1. InGaSe$_2$, substitutional Pb on the In site (PbIn) in a sheet, site fraction 1/9: r²SCAN (remark: doubtful) net spin moment of the cell 1 μB
2. HfTiO4 (Pmc21), Sc substituting for Ti, 1 in 4: PBEsol net spin moment of the cell 0.999 μB, largest spin moment on one atom 0.160 μB
3. eitelite Na$_2$MgC$_2$O$_6$, substitutional Hg on the Na site (HgNa), site fraction 1/8: PBEsol net spin moment of the cell 0.999 μB, largest spin moment on one atom 0.380 μB
4. rhombohedral Mg$_2$SSe (R3m), neutral H in an interstitial position (H$_\text{i}$), supercell of 32 atoms: r²SCAN net spin moment of the cell 1 μB
5. monoclinic Mg$_2$GeSiN$_4$ (Pc), neutral N-site vacancy (VN) (site 4 of 4), supercell of 32 atoms: PBE net spin moment of the cell 1 μB, largest spin moment on one atom 0.065 μB
6. cubic barium metastannate (Pm$\bar{3}$m), substitutional Fe on the Sn site (FeSn), doped with 25% iron: WC net spin moment of the cell 4 μB, largest spin moment on one atom 3.193 μB
7. cubic Ba$_2$ZrTiO$_6$ (Fm$\bar{3}$m), substitutional N on the O site (NO), doped with 16.7% nitrogen: PBEsol net spin moment of the cell 1 μB, largest spin moment on one atom 0.865 μB
8. monoclinic TaNbO$_5$ (Pm), substitutional Ru on the Ta site (RuTa), +2.4% biaxial strain in the (001) plane (indexed on the ordered cell), 1 in 4: PBE (remark: doubtful) net spin moment of the cell 0.111 μB, largest spin moment on one atom 0.061 μB
9. wurtzite aluminium nitride, substitutional C on the N site (CN), doped with 12.5% carbon: SCAN net spin moment of the cell 1 μB, largest spin moment on one atom 0.345 μB
10. trigonal Ga$_5$AlP$_6$ (P3m1), substitutional Sn on the Ga site (SnGa) (site 1 of 5), doped with 20% tin: PBE (remark: doubtful) net spin moment of the cell 0.312 μB, largest spin moment on one atom 0.053 μB
11. Zn5S3Se2 (Cm), neutral Zn vacancy (site 5 of 5), 30-atom cell: PBE (remark: doubtful) net spin moment of the cell 0.331 μB, largest spin moment on one atom 0.040 μB
12. rhombohedral InGaS$_3$ (R3c), neutral In-site vacancy (VIn), supercell of 30 atoms: PBE (remark: doubtful: the moment doesn't fit the electron count, so bands are partly filled on this k-mesh) net spin moment of the cell 2.275 μB, largest spin moment on one atom 0.217 μB
13. graphite (carbon) (P6$_3$/mmc), neutral F in an interstitial position (F$_\text{i}$), supercell of 48 atoms: rev-vdW-DF2 (remark: doubtful: the moment doesn't fit the electron count, so bands are partly filled on this k-mesh) net spin moment of the cell 0.555 μB, largest spin moment on one atom 0.055 μB
14. half-Heusler zirconium nickel stannide, substitutional Cu on the Ni site (CuNi), doped with 25% copper: rSCAN (remark: doubtful) net spin moment of the cell 0.231 μB, largest spin moment on one atom 0.022 μB
15. InGa2AlO6 (R3), Pb substituting for Al, 1 in 4: LAK net spin moment of the cell 1 μB, largest spin moment on one atom 0.224 μB
16. orthorhombic HfVO$_4$ (Pmn2$_1$), substitutional W on the vanadium site (W$_\text{V}$), site fraction 1/4: B3LYP net spin moment of the cell 5 μB, largest spin moment on one atom 1.648 μB
17. K2AlF5 (P4/mmm), neutral K interstitial, 32-atom cell: AM05 (remark: doubtful) net spin moment of the cell 0.111 μB, largest spin moment on one atom 0.013 μB
18. rhombohedral nickelous oxide (R$\bar{3}$m), substitutional Cu on the Ni site (CuNi), site fraction 1/14: PBEsol net spin moment of the cell 1 μB, largest spin moment on one atom 1.293 μB
19. monoclinic YSc$_4$N$_5$ (C2/m), neutral Sc-site vacancy (VSc) (site 2 of 2), supercell of 30 atoms: PBEsol (remark: doubtful: the moment doesn't fit the electron count, so bands are partly filled on this k-mesh) net spin moment of the cell 1.397 μB, largest spin moment on one atom 0.196 μB
20. ScInAl2N4 (Pm), Ge substituting for N (next to 3 Al and 1 In), 1 in 16: PBE net spin moment of the cell 1 μB, largest spin moment on one atom 0.175 μB
21. wurtzite mercury(II) sulfide, substitutional Cu on the Hg site (CuHg), site fraction 1/18: HSEsol net spin moment of the cell 2.999 μB, largest spin moment on one atom 0.302 μB
22. tetragonal perovskite barium metatitanate, neutral O-site vacancy (VO) (next to 2 Ti), supercell of 30 atoms: PBE (remark: doubtful: the moment doesn't fit the electron count, so bands are partly filled on this k-mesh) net spin moment of the cell 1.454 μB, largest spin moment on one atom 0.273 μB
23. trigonal Mo$_4$S$_4$SeTe$_3$ (P3m1), substitutional vanadium on the Mo site (next to 6 S), doped with 8.33% vanadium: LDA (remark: doubtful) net spin moment of the cell 0.000 μB, largest spin moment on one atom 0.000 μB
24. 3C-carborundum (F$\bar{4}$3m), substitutional In on the Si site (InSi), site fraction 1/27: MS2 net spin moment of the cell 0.999 μB, largest spin moment on one atom 0.054 μB